| crystal | space group | case | method | remark | result |
|---|---|---|---|---|---|
| Zr2V3Al | R-3m | - | PBEsol | doubtful | ħω_p (directional average) 3.928 eV; intraband plasma energy for polarisation parallel to the c axis 3.846 eV; ρλ along the c-axis 8.748 10⁻¹⁶ Ω m² |
| monoclinic Ca2GaSbO6 | C2/m, #12 | - | r2SCAN | doubtful | directional harmonic mean hole mass ⟨1/m_h*⟩⁻¹ 1.677 m_e |
| Ba2LuWO6 | C2/m | - | PBEsol | - | ΔH_f -3.0 eV per atom |
| HfNbZn2 | Fm-3m | - | WC | - | volume per atom 16 Å³ per atom |
| orthorhombic Y2PdNiAl4 | Amm2, #38 | fixed Y2PdAuAl4 cell | HSE06 | - | density of states N(E) averaged over approximately E_F ± 0.2 eV 0.425 states/eV per atom |
| monoclinic GaAl3N3As | Pm, #6 | - | r2SCAN | - | ΔH_f -0.8 eV per atom |
| trigonal CaRu2O6 | P-31m, #162 | - | PBEsol | - | volume per atom 12 Å³ per atom |
| tetragonal LiMn2GaO4 | I-42m, #121 | - | PBEsol | not the ground state | ΔH_f -1.6 eV per atom |